DFT results

LAK on r2SCAN geometries gives Ti-substituted GaN (P63mc, Ga-site dopant fraction 6.25%, dopant concentration 2.7×10²¹ cm⁻³) (neutral dopant array, unrelaxed cell (undoped r2SCAN lattice), site symmetry m, SOC off) (remark: the same calculation in HSE06 missed its lab check; another form is close in energy, and other methods may prefer it; dopant states pin the Fermi level, so the carrier count is an estimate) a Burstein–Moss shift of the undoped host at the same electron concentration in the rigid-band approximation of 0.511 eV, a rigid-band electron optical effective mass of the undoped host at equal carrier density of 0.280 m_e and an unscreened plasma energy of the undoped host in the rigid-band approximation at the same electron concentration of 0.901 eV.
r2SCAN predicts that an ordered alloy with boron at a site fraction x = 1/8 on the indium sublattice of InP (F4̄3m) (charge-neutral In₇BP₈ cell with F4̄3m symmetry, sheared on the (111) plane in the [112̄] direction, remaining stresses relaxed to zero) (remark: on a k-mesh that may miss the band edges) has a calculated Eg at a shear strain of 0% (highest filled to lowest empty state, 0 if the solute contributes carriers) of 0.42 eV, a calculated Eg at a shear strain of 1.4% (highest filled to lowest empty state, 0 if the solute contributes carriers) of 0.39 eV, a calculated Eg at a shear strain of 3.5% (highest filled to lowest empty state, 0 if the solute contributes carriers) of 0.34 eV, a calculated Eg at a shear strain of 7% (highest filled to lowest empty state, 0 if the solute contributes carriers) of 0.28 eV, a calculated Eg at a shear strain of 10.5% (highest filled to lowest empty state, 0 if the solute contributes carriers) of 0.26 eV and a calculated Eg at a shear strain of 14% (highest filled to lowest empty state, 0 if the solute contributes carriers) of 0.28 eV.
HSE06 gives Sr on Ga's site in β-Ga2O3 (C2/m) (charge 0, spin 1/2, on the Ga site with 6 O at a mean 2.00 Å, about C1 symmetry, nucleus: O with 3 Ga at 1.86 to 2.05 Å, 2.38 Å from the atom with the most spin) (remark: a lower, rearranged state exists) a ¹⁷O principal hyperfine coupling constant (smallest in magnitude) of -16.7 MHz, a ¹⁷O HFC principal value Aii (second largest in magnitude) of -17.3 MHz, a largest-magnitude principal value of the ¹⁷O hyperfine tensor of -165 MHz and an A_iso^core(¹⁷O) of 42.3 MHz.
LAK on r2SCAN geometries gives a Zn atom (bonded to 5 O at 1.94 to 2.22 Å) in amorphous In-Zn-O with In:Zn = 1:1 (defect-free, melt-quenched sample 7) (remark: such values missed their lab check; a learned potential made the glass; the sign means little, as η is near 1) a ⁶⁷Zn NQCC (C_Q) of 30.8 MHz.
ωB97X-D3(BJ) gives the gas-phase protolysis MoHCp2F + HF → MoCp2F2 + H2 a ΔS‡ (298 K, 1 bar, singlet path, vs. separated reactants) of -127.7 J/(mol K) and a ZPE contribution to ΔH‡ relative to the separated reactants on the singlet surface of -5.7 kJ mol⁻¹.
RPBE//r2SCAN+rVV10 predicts that the reaction O-H* + SbI3 → O-SbI2* + HI (first ligand exchange) on α-cristobalite SiO2(101) with 4.9 single silanols per nm² (1.63 nm² cell) (remark: r2SCAN+rVV10 missed its lab check on barriers; a higher saddle may lie on the way) has an activation energy with respect to the adsorbed reactant of 1.22 eV, a transition state energy with respect to the isolated reactants of 1.36 eV, an energy barrier of the reverse surface reaction, from adsorbed products of 0.32 eV and an overall reaction barrier, maximum energy rise from any state to a subsequent state, including product desorption of 1.36 eV.
detailed balance with unit sticking on RPBE//rev-vdW-DF2 gives CH₂CNH* on Co/Si-terminated CoSi₂(110) (remark: the same calculation in rev-vdW-DF2 missed its lab check on binding energies) a log10 k_des (s⁻¹) at 200 °C of 3.3, a log10 k_des (s⁻¹) at 300 °C of 5.9 and a log10 k_des (s⁻¹) at 400 °C of 7.7.
ωB97M-V/SMD//B3LYP-D4 gives OH⁻ attack on a Zn(OH)(H₂O)₂-TeH cluster representing ZnTe with Zn–Te bond rupture in aqueous medium (hydrolysis reaction, 3 additional explicit waters, etchant concentration 1 mol/L) (remark: this method missed its lab check; the change with temperature is unreliable; the metal has fewer neighbors than in many solids, so may react far more easily than its film; the metal may hold too few waters; ωB97M-V's barriers on metals are below measured ones) a Gibbs free energy of activation ΔG‡ at 80 °C for the greatest climb from the reactants or any previously reached minimum of 37.1 kJ mol⁻¹ and a log10 of the Eyring rate constant per bond (s⁻¹) at 80 °C and 1 M etchant of 7.4.
rev-vdW-DF2 gives a single GaSe-type InS layer on a single ZrSe₂ layer in parallel orientation and AbC AbbA registry (stacking sequence read from the bottom up, capital letters denote anions, lattice-matched by strain) (remark: not checked against measurements; sensitive to the choice of valence shells) a vertical distance between the nearest atomic planes of adjacent layers of 2.934 angstrom.
r2SCAN predicts that an O atom (bonded to 2 Ga and 2 Zn; 3.55 Å from the defect) at interstitial H (charge +1; as a hydroxyl; nearest metals Zn at 2.3 Å, Zn at 2.4 Å, Zn at 2.4 Å, Zn at 2.6 Å and Ga at 3.6 Å) in amorphous Ga-Zn-O with Ga:Zn = 1:1 (remark: not checked against measurements; a learned potential made the glass; without the cell's charged background, about 0.2 eV higher per unit of positive charge; with the core hole its sign may differ) has an initial-state chemical shift of the O 1s binding energy from its mean in the defect-free film of 0.15 eV and an initial-state O 1s core-level shift (CLS) from the same atom's binding energy in the pristine structure of 0.10 eV.
r2SCAN with half a core hole predicts that an O atom (neighbours In at 2.02 Å (which has 5 O), In at 2.08 Å (5 O), In at 2.17 Å (6 O), In at 2.58 Å (6 O)) in amorphous indium gallium zinc oxide with an atomic ratio of In:Ga:Zn = 5:1:6 (undefected host, quenched structure no. 6, broadening width 1 eV, energies corrected to reproduce the experimental peak in ZnO) (remark: such values missed their lab check; a learned potential made the glass) has an O K-edge absorption onset at a cross section of 0.25 Mb of 531.13 eV, a normalized first moment of the O K-edge XAS spectrum over 528–548 eV of 538.41 eV, a position of the 1st of 2 absorption peaks at the O K edge of 532.9 eV and an absorption peak position E_peak at the O K edge (peak 2 of 2) of 539.7 eV.
PW6B95-D3(BJ)//ωB97X-D3(BJ) gives the gas-phase ligand exchange CpIr(COD) + N₂H₄ → Ir(NH₂NH)(COD) + CpH (cod: 1,5-cyclooctadiene) (remark: the same calculation in ωB97M-V missed its lab check on transition metals' reaction enthalpies) a ΔH of reaction at 298 K of 144.8 kJ mol⁻¹.
rev-vdW-DF2 predicts that the elementary step H₂* → 2 H* on the Al/Rh-terminated (110) surface of RhAl bearing 3.0 preadsorbed N(CH₃)₂ per nm² (periodic surface cell of 1.01 square nanometres) (remark: this method missed its lab check on clean surfaces' barriers) has an Ea of the reverse step, with the products adsorbed apart as the reference of 0.69 eV, an apparent activation energy relative to the gas-phase reactant of -0.29 eV and a coverage-induced shift of the transition-state energy from its clean-surface value, both relative to the gas phase of 0.22 eV.
r2SCAN gives an O atom (bonded to 3 Ga; 2.87 Å from the defect) at interstitial H (charge +1; as a hydroxyl; nearest metals Ga at 2.5 Å, Ga at 2.6 Å, Ga at 3.1 Å, Ga at 3.4 Å and Ga at 3.5 Å) in amorphous Ga-Zn-O with Ga:Zn = 5:1 (remark: not checked against measurements; a learned potential made the glass; without the cell's charged background, about 0.2 eV higher per unit of positive charge; with the core hole its sign may differ) an initial-state chemical shift of the O 1s binding energy from its mean in the defect-free film of -0.24 eV and an initial-state O 1s core-level shift (CLS) from the same atom's binding energy in the pristine structure of 0.12 eV.
rev-vdW-DF2 on r2SCAN+rVV10 geometries predicts that the reaction Al-O + H2S → Al-SH + H-O of one molecule with one Al-O bond in glassy LaAlO₃ (at one 1.73 Å bond between the attacked Al (bonded to 4 O) and the leaving O (bonded to 2 Al and 1 La, at 114° and 138° to the bond), selected for its low transition state) (remark: barely checked against measurements; a learned potential made the glass; other bonds change too; probably about 0.2 eV too low, to judge by coupled cluster on molecules; the search is unsure in glasses with a metal; the attacked bond doesn't fully break; includes a lasting rearrangement of the glass) has a reaction barrier measured from the free molecule and the empty glass of 1.14 eV.
RPBE//rev-vdW-DF2 gives an adlayer of Me-amd on Al/Cu-terminated θ-CuAl2(101) (1.88 nm² cell, Me-amd: N,N'-dimethylacetamidinate) (remark: not checked against measurements; the surface itself rearranges; may be far too high, as forms that rebuild the surface were set aside) an adlayer formation energy per adsorbate at 4.8 nm⁻², from CH₄(g), NH₃(g) and H₂(g) of 6.79 eV.